At the SevenNet-l3i5+D3(BJ) (machine-learned potential) level, As substituting for Se (site 2 of 2) in trigonal Al4TeSe2S (P3m1, no. 156) (site fraction 1/8) shows a substitution energy of 1.53 eV.